DFT results

[HISS] Se_N at an interfacial N dangling bond with Si2Ga back-bonds in Si3N4 on the polar faces of Al0.25Ga0.75N, 1.3 Å into the amorphous Si3N4 from interface 1, the metal face, (0001), of Al0.25Ga0.75N against Si3N4 (remark: one site in one model; a metastable level in HSE06; the same calculation in HSE06 missed its lab check): +1/0 CTL relative to the Al0.25Ga0.75N VBM = 1.51 eV